Simulation summary

* cubic CaInSn3Sb3 (space group Pm-3m, no. 221): r2SCAN+rVV10 hyperbolic window width ΔE 0.00 eV, CIELAB chroma 5, L* colour parameter 91, a* (CIE 1976 L*a*b*) 0.00, CIELAB b* 5, lowest principal plasma energy 5.89 eV
* Ga2TaN2 (space group P63/mmc): r2SCAN+rVV10 hyperbolic window width ΔE 0.00 eV, CIELAB chroma 15, L* colour parameter 83, a* (CIE 1976 L*a*b*) -2, CIELAB b* 15, lowest principal plasma energy 2.51 eV
* orthorhombic ScRhSi (space group Pnma, no. 62): r2SCAN+rVV10 hyperbolic window width ΔE 0.00 eV, CIELAB chroma 5, L* colour parameter 75, a* (CIE 1976 L*a*b*) -4, CIELAB b* 3, lowest principal plasma energy 2.16 eV
* CaPd2Si2 (space group I4/mmm): r²SCAN hyperbolic window width ΔE 0.00 eV, L* colour parameter 81, lowest principal plasma energy 5.19 eV, −Re(ε)/Im(ε) at a wavelength of 800 nm 0.81, R(800 nm) 70 %, light transmittance τv of a layer of thickness 10 nm under daylight illumination 44 %